Computed values

Mg–Cd pair (neutral atoms, isolated), spin-polarized (unrestricted), lowest state found
functional: scalar-relativistic r²SCAN
⟨S^2⟩ at 1.8 Å separation: 0.00
⟨S^2⟩ at 2 Å separation: 0.00
⟨S^2⟩ at 2.2 Å separation: 0.00
⟨S^2⟩ at 2.4 Å separation: 0.00
⟨S^2⟩ at 2.6 Å separation: 0.00
⟨S^2⟩ at 2.8 Å separation: 0.00

Hf–Pb pair (neutral atoms, isolated), spin-polarized (unrestricted), lowest state found
functional: scalar-relativistic r²SCAN
⟨S^2⟩ at 1.6 Å separation: 0.74
⟨S^2⟩ at 1.8 Å separation: 0.38
⟨S^2⟩ at 2 Å separation: 0.00
⟨S^2⟩ at 2.2 Å separation: 0.00
⟨S^2⟩ at 2.4 Å separation: 0.00

Cl–Ga pair (neutral atoms, isolated), spin-polarized (unrestricted), lowest state found
functional: scalar-relativistic r²SCAN
⟨S^2⟩ at 1.1 Å separation: 0.00
⟨S^2⟩ at 1.2 Å separation: 0.00
⟨S^2⟩ at 1.3 Å separation: 0.00
⟨S^2⟩ at 1.4 Å separation: 0.00
⟨S^2⟩ at 1.5 Å separation: 0.00
⟨S^2⟩ at 1.6 Å separation: 0.00

Ba–Bi pair (neutral atoms, isolated), spin-polarized (unrestricted), lowest state found
functional: scalar-relativistic r²SCAN
⟨S^2⟩ at 1.5 Å separation: 0.75
⟨S^2⟩ at 1.6 Å separation: 0.75
⟨S^2⟩ at 1.8 Å separation: 0.75
⟨S^2⟩ at 2 Å separation: 0.75
⟨S^2⟩ at 2.2 Å separation: 0.76
⟨S^2⟩ at 2.4 Å separation: 0.76

an isolated pair of neutral Fe and Zr atoms, lowest electronic state found, spin-unrestricted
functional: scalar-relativistic r²SCAN
⟨S^2⟩ at 1.2 Å separation: 0.24
⟨S^2⟩ at 1.3 Å separation: 0.29
⟨S^2⟩ at 1.4 Å separation: 0.29
⟨S^2⟩ at 1.5 Å separation: 0.24
⟨S^2⟩ at 1.6 Å separation: 0.17
⟨S^2⟩ at 1.8 Å separation: 0.67

Al–K pair (neutral atoms, isolated), spin-polarized (unrestricted), lowest state found
functional: scalar-relativistic r²SCAN
⟨S^2⟩ at 2.6 Å separation: 2.02
⟨S^2⟩ at 2.8 Å separation: 2.01

He–Mn pair (neutral atoms, isolated), spin-polarized (unrestricted), lowest state found
functional: scalar-relativistic r²SCAN
⟨S^2⟩ at 3.25 Å separation: 8.78

an isolated pair of neutral Ne and Kr atoms, lowest electronic state found, spin-unrestricted
functional: scalar-relativistic r²SCAN
⟨S^2⟩ at 2.8 Å separation: 0.00
⟨S^2⟩ at 3 Å separation: 0.00